Calculated properties

r²SCAN with semicore states predicts that an O atom (bonded to 2 In and 2 Ga at 1.85 to 2.20 Å) in non-crystalline In–Ga–Zn oxide with [In]:[Ga]:[Zn] = 1:4:1 (quenched sample no. 6, free of defects) (remark: such values missed their lab check; a learned potential made the glass) has a ¹⁷O quadrupole coupling constant (C_Q) of 3.70 MHz. r²SCAN predicts that an O atom (bonded to 2 In and 3 Zn; to 2 In and 2 Zn without the defect; 2.80 Å from the defect) at interstitial H (charge -1; as a hydroxyl; nearest metals In at 2.4 Å, In at 2.5 Å, Zn at 2.6 Å, Zn at 2.8 Å and In at 3.0 Å) in a-In-Zn-O (cation ratio In:Zn = 1:3) (remark: such values missed their lab check; a learned potential made the glass; it may ionize in a larger cell; metals trap two of the electrons, and in HSE06 such forms are almost never as stable as charge +1) has a ¹⁷O quadrupole coupling constant (C_Q) of 2.83 MHz and a quadrupole asymmetry parameter η of 0.81. LAK on r²SCAN geometries predicts that an O atom (bonded to 2 In and 2 Zn; 2.70 Å from the defect) at interstitial H (charge -1; as H on metal; nearest metals In at 1.9 Å, In at 2.0 Å, In at 2.8 Å, Zn at 3.0 Å and In at 3.2 Å) in amorphous In-Zn oxide (In:Zn = 5:1) (remark: such values missed their lab check; a learned potential made the glass; usually not the lowest form at this charge; includes a lasting rearrangement of the glass) has a ¹⁷O quadrupole coupling constant (C_Q) of -1.59 MHz. r²SCAN predicts that an O atom (bonded to 4 In; to 3 In without the defect; 2.90 Å from the defect) at interstitial H (charge -1; as a hydroxyl; nearest metals In at 2.6 Å, In at 2.7 Å, In at 2.7 Å, In at 2.7 Å and In at 2.9 Å) in non-crystalline In2O3 (remark: such values missed their lab check; a learned potential made the glass; it may ionize in a larger cell; metals trap two of the electrons, and in HSE06 such forms are almost never as stable as charge +1) has a ¹⁷O quadrupole coupling constant (C_Q) of 2.78 MHz and a quadrupole asymmetry parameter η of 0.36. HSE06 on r²SCAN geometries gives an O atom (neighbours Ga at 1.86 Å (which has 4 O), Ga at 1.89 Å (4 O), In at 2.17 Å (7 O); 3.36 Å from the defect) at an O vacancy (charge +2; the missing O was bonded to 1 Ga and 2 Zn; nearest metals Zn at 2.3 Å, Zn at 2.4 Å, Zn at 2.9 Å, Ga at 3.0 Å and Ga at 3.1 Å) in non-crystalline In–Ga–Zn oxide with [In]:[Ga]:[Zn] = 1:3:6 (remark: such values missed their lab check; a learned potential made the glass; includes a lasting rearrangement of the glass) a ¹⁷O quadrupole coupling constant (C_Q) of 4.74 MHz and a quadrupole asymmetry parameter η of 0.56. LAK on r²SCAN geometries predicts that an O atom (bonded to 3 Ga at 1.84 to 1.94 Å) (the highest in coupling of 3 such) in non-crystalline Ga2O3 (quenched sample no. 5, free of defects) (remark: such values missed their lab check; a learned potential made the glass) has a ¹⁷O quadrupole coupling constant (C_Q) of 4.08 MHz. LAK on r²SCAN geometries gives an O atom (neighbours Ga at 1.84 Å (which has 4 O), Zn at 1.89 Å (4 O), Zn at 1.92 Å (4 O); H at 2.26 Å; 2.26 Å from the defect) at interstitial H (charge -1; as H on metal; nearest metals Ga at 1.5 Å, Ga at 2.6 Å, Zn at 2.9 Å, Zn at 3.0 Å and Ga at 3.1 Å) in a-Ga-Zn-O (cation ratio Ga:Zn = 1:2) (remark: such values missed their lab check; a learned potential made the glass; usually not the lowest form at this charge; includes a lasting rearrangement of the glass) a ¹⁷O quadrupole coupling constant (C_Q) of 5.14 MHz and a quadrupole asymmetry parameter η of 0.51. HSE06 on r²SCAN geometries predicts that an O atom (bonded to 3 In and 1 Zn; 3.43 Å from the defect) at an O vacancy holding one H (charge -1; as H on metal; the missing O was bonded to 4 In; nearest metals In at 1.7 Å, In at 1.9 Å, In at 2.6 Å, In at 2.6 Å and In at 4.0 Å) in non-crystalline In–Ga–Zn oxide with [In]:[Ga]:[Zn] = 10:1:1 (remark: such values missed their lab check; a learned potential made the glass; it may ionize in a larger cell; metals trap two of the electrons, and in HSE06 such forms are almost never as stable as charge +1) has a ¹⁷O quadrupole coupling constant (C_Q) of -2.10 MHz. r²SCAN with semicore states gives an O atom (bonded to 3 Ga at 1.85 to 1.96 Å) in a-Ga-Zn-O (cation ratio Ga:Zn = 5:1) (quenched sample no. 6, free of defects) (remark: such values missed their lab check; a learned potential made the glass) a ¹⁷O quadrupole coupling constant (C_Q) of 3.54 MHz. LAK on r²SCAN geometries predicts that an O atom (bonded to 3 In and 1 Ga at 2.11 to 2.23 Å) in amorphous In-Ga-Zn oxide (In:Ga:Zn = 3:2:1) (defect-free, quenched sample 7) (remark: such values missed their lab check; a learned potential made the glass) has a ¹⁷O quadrupole coupling constant (C_Q) of -2.85 MHz. r²SCAN predicts that an O atom (bonded to 4 In; 2.75 Å from the defect) at an O vacancy with one H 2.3 Å away (charge -1; as H on metal; the missing O was bonded to 3 In; the metals nearest to the vacant site are In at 1.3 Å, In at 2.0 Å, In at 2.5 Å, In at 3.7 Å and In at 3.8 Å) in a-In-Ga-O (cation ratio In:Ga = 3:1) (remark: such values missed their lab check; a learned potential made the glass; the structure isn't a minimum in HSE06; it may ionize in a larger cell; metals trap two of the electrons, and in HSE06 such forms are almost never as stable as charge +1) has a ¹⁷O quadrupole coupling constant (C_Q) of -1.39 MHz and a quadrupole asymmetry parameter η of 0.58. LAK on r²SCAN geometries gives an O atom (bonded to 1 In and 2 Ga; to 1 In and 1 Ga without the defect; 3.83 Å from the defect) at interstitial H (charge -1; as a hydroxyl; nearest metals Ga at 2.6 Å, In at 2.7 Å, Ga at 2.8 Å, Ga at 2.9 Å and Ga at 3.2 Å) in amorphous In-Ga oxide (In:Ga = 1:5) (remark: such values missed their lab check; a learned potential made the glass; metals trap two of the electrons, and in HSE06 such forms are almost never as stable as charge +1; includes a lasting rearrangement of the glass) a ¹⁷O quadrupole coupling constant (C_Q) of 5.50 MHz. r²SCAN with semicore states gives an O atom (bonded to 2 In, 1 Ga and 1 Zn at 1.98 to 2.30 Å) in non-crystalline In–Ga–Zn oxide with [In]:[Ga]:[Zn] = 2:1:3 (quenched sample no. 3, free of defects) (remark: such values missed their lab check; a learned potential made the glass) a ¹⁷O quadrupole coupling constant (C_Q) of -2.62 MHz. HSE06 on r²SCAN geometries predicts that an O atom (bonded to 2 In and 1 Ga; 2.80 Å from the defect) at interstitial H (charge -1; as H on metal; nearest metals Zn at 1.6 Å, In at 1.9 Å, Zn at 2.5 Å, Ga at 3.5 Å and Ga at 3.5 Å) in non-crystalline InGaZnO4 (remark: such values missed their lab check; a learned potential made the glass; usually not the lowest form at this charge) has a ¹⁷O quadrupole coupling constant (C_Q) of 6.37 MHz. r²SCAN with semicore states predicts that an O atom (bonded to 2 Ga and 1 Zn at 1.85 to 2.01 Å) in a-Ga-Zn-O (cation ratio Ga:Zn = 1:1) (quenched sample no. 7, free of defects) (remark: such values missed their lab check; a learned potential made the glass; the sign means little, as η is near 1) has a ¹⁷O quadrupole coupling constant (C_Q) of 4.64 MHz. HSE06 on r²SCAN geometries predicts that an O atom (bonded to 2 In and 1 Ga; 3.23 Å from the defect) at an O vacancy (charge 0; the missing O was bonded to 3 In; nearest metals In at 1.8 Å, In at 2.0 Å, In at 2.5 Å, Zn at 3.4 Å and Ga at 3.5 Å) in non-crystalline In–Ga–Zn oxide with [In]:[Ga]:[Zn] = 2:3:1 (remark: such values missed their lab check; a learned potential made the glass) has a ¹⁷O quadrupole coupling constant (C_Q) of 5.47 MHz. HSE06 on r²SCAN geometries predicts that an O atom (bonded to 3 In; 1.91 Å from the defect) at interstitial H (charge +1; as a hydroxyl; nearest metals Ga at 2.4 Å, In at 2.6 Å, Ga at 2.6 Å, In at 2.9 Å and In at 2.9 Å) in amorphous In-Ga-Zn oxide (In:Ga:Zn = 3:1:1) (remark: such values missed their lab check; a learned potential made the glass) has a ¹⁷O quadrupole coupling constant (C_Q) of 4.72 MHz. r²SCAN with semicore states gives an O atom (bonded to 2 In and 2 Ga at 1.88 to 2.41 Å) in a-In-Ga-O (cation ratio In:Ga = 2:1) (quenched sample no. 5, free of defects) (remark: such values missed their lab check; a learned potential made the glass) a ¹⁷O quadrupole coupling constant (C_Q) of 2.28 MHz. r²SCAN predicts that an O atom (bonded to 1 In and 2 Ga; 3.81 Å from the defect) at an O vacancy (charge +2; the missing O was bonded to 2 Ga and 1 Zn; nearest metals Zn at 2.1 Å, Ga at 2.3 Å, Ga at 2.9 Å, Ga at 3.0 Å and Zn at 3.7 Å) in amorphous In-Ga-Zn oxide (In:Ga:Zn = 1:2:1) (remark: such values missed their lab check; a learned potential made the glass) has a ¹⁷O quadrupole coupling constant (C_Q) of 5.84 MHz and a quadrupole asymmetry parameter η of 0.15. LAK on r²SCAN geometries predicts that an O atom (bonded to 3 Ga at 1.81 to 2.13 Å) in a-Ga-Zn-O (cation ratio Ga:Zn = 2:1) (quenched sample no. 7, free of defects) (remark: such values missed their lab check; a learned potential made the glass; the sign means little, as η is near 1) has a ¹⁷O quadrupole coupling constant (C_Q) of -3.72 MHz. r²SCAN predicts that an O atom (bonded to 2 In, 1 Ga and 1 Zn; 3.75 Å from the defect) at interstitial H (charge -1; as a hydroxyl; nearest metals Zn at 2.4 Å, Zn at 2.4 Å, Zn at 2.5 Å, Zn at 2.8 Å and In at 2.9 Å) in non-crystalline In–Ga–Zn oxide with [In]:[Ga]:[Zn] = 1:1:2 (remark: such values missed their lab check; a learned potential made the glass; it may ionize in a larger cell; metals trap two of the electrons, and in HSE06 such forms are almost never as stable as charge +1; includes a lasting rearrangement of the glass) has a ¹⁷O quadrupole coupling constant (C_Q) of 2.87 MHz and a quadrupole asymmetry parameter η of 0.61. LAK on r²SCAN geometries predicts that an O atom (bonded to 1 In, 1 Ga and 1 Zn at 1.81 to 2.17 Å) in non-crystalline In–Ga–Zn oxide with [In]:[Ga]:[Zn] = 1:1:4 (quenched sample no. 5, free of defects) (remark: such values missed their lab check; a learned potential made the glass) has a ¹⁷O quadrupole coupling constant (C_Q) of 4.37 MHz. LAK on r²SCAN geometries gives an O atom (bonded to 3 Ga; 2.76 Å from the defect) at interstitial H (charge -1; as H on metal; nearest metals In at 1.8 Å, In at 2.1 Å, In at 3.1 Å, Ga at 3.3 Å and Ga at 3.3 Å) in amorphous In-Ga oxide (In:Ga = 1:1) (remark: such values missed their lab check; a learned potential made the glass; usually not the lowest form at this charge; includes a lasting rearrangement of the glass) a ¹⁷O quadrupole coupling constant (C_Q) of 5.63 MHz. HSE06 on r²SCAN geometries predicts that an O atom (bonded to 1 In and 2 Zn; 3.02 Å from the defect) at interstitial H (charge +1; as a hydroxyl; nearest metals Ga at 2.3 Å, Ga at 2.6 Å, In at 2.7 Å, Zn at 3.2 Å and In at 3.2 Å) in non-crystalline In–Ga–Zn oxide with [In]:[Ga]:[Zn] = 4:1:1 (remark: such values missed their lab check; a learned potential made the glass) has a ¹⁷O quadrupole coupling constant (C_Q) of 5.33 MHz.